- Ga2ZnGeAs4 (I-42m, No. 121), carriers: both: a model fitted to full electron-phonon transport (PBEsol, on bands fitted to HSE06's, with spin-orbit coupling) p-type PF_max (averaged over directions, model fitted to full electron-phonon matrix elements) 29 μW/(cm K²)
- Be4Te3S (I-42m, No. 121), carriers: holes: a model fitted to full electron-phonon transport (PBEsol, on bands fitted to HSE06's, with spin-orbit coupling) p-type PF_max (averaged over directions, model fitted to full electron-phonon matrix elements) 22 μW/(cm K²)
- SiAs4S8 (I-4, No. 82), carriers: holes: a model fitted to full electron-phonon transport (PBEsol, on bands fitted to HSE06's, with spin-orbit coupling) p-type PF_max (averaged over directions, model fitted to full electron-phonon matrix elements) 2.8 μW/(cm K²)
- tetragonal platinous sulfide: a model fitted to full electron-phonon transport (PBEsol, on bands fitted to HSE06's, with spin-orbit coupling) p-type PF_max (averaged over directions, model fitted to full electron-phonon matrix elements) 43 μW/(cm K²), optimized power factor S²σ for electron doping (directional mean, model calibrated on full matrix elements) 43 μW/(cm K²)
- SnAl3LiSb2 (Imm2, No. 44), carriers: holes: a model fitted to full electron-phonon transport (PBEsol, on bands fitted to HSE06's, with spin-orbit coupling) p-type PF_max (averaged over directions, model fitted to full electron-phonon matrix elements) 27 μW/(cm K²)
- AlGa4InN6 (Pmm2, No. 25), carriers: holes: a model fitted to full electron-phonon transport (PBEsol, on bands fitted to HSE06's, with spin-orbit coupling) p-type PF_max (averaged over directions, model fitted to full electron-phonon matrix elements) 15 μW/(cm K²)
- CdBe5Se6 (Cm), carriers: holes: a model fitted to full electron-phonon transport (PBEsol, on bands fitted to HSE06's, with spin-orbit coupling) p-type PF_max (averaged over directions, model fitted to full electron-phonon matrix elements) 9.5 μW/(cm K²)
- tungsten sulfide selenide (P-3m1, No. 164): a model fitted to full electron-phonon transport (PBEsol, on bands fitted to HSE06's) p-type PF_max (averaged over directions, model fitted to full electron-phonon matrix elements) 17 μW/(cm K²)
- zinc-blende beryllium selenide, carriers: holes: a model fitted to full electron-phonon transport (PBEsol, on bands fitted to HSE06's, with spin-orbit coupling) p-type PF_max (averaged over directions, model fitted to full electron-phonon matrix elements) 24 μW/(cm K²)
- zinc-blende BP (F-43m): a model fitted to full electron-phonon transport (PBEsol, on bands fitted to HSE06's, with spin-orbit coupling) p-type PF_max (averaged over directions, model fitted to full electron-phonon matrix elements) 120 μW/(cm K²)
- alpha-plumbous oxide: a model fitted to full electron-phonon transport (PBEsol, on bands fitted to HSE06's, with spin-orbit coupling) p-type PF_max (averaged over directions, model fitted to full electron-phonon matrix elements) 5.7 μW/(cm K²), optimized power factor S²σ for electron doping (directional mean, model calibrated on full matrix elements) 6.5 μW/(cm K²)
- chalcopyrite BeSiAs2 (I-42d), carriers: holes: a model fitted to full electron-phonon transport (PBEsol, on bands fitted to HSE06's, with spin-orbit coupling) p-type PF_max (averaged over directions, model fitted to full electron-phonon matrix elements) 35 μW/(cm K²)
- MoWSe4 (P-6m2, No. 187), carriers: holes: a model fitted to full electron-phonon transport (PBEsol, on bands fitted to HSE06's, with spin-orbit coupling) p-type PF_max (averaged over directions, model fitted to full electron-phonon matrix elements) 64 μW/(cm K²)